Calculated properties

compound & space group & system & functional & vacuum work function [eV] \\
\hline
zirconium cobalt silicide (Zr$_2$CoSi) & Pmc2$_1$, No. 26 & (010) facet, 15.9 Å thick & r2SCAN meta-GGA & 3.74 \\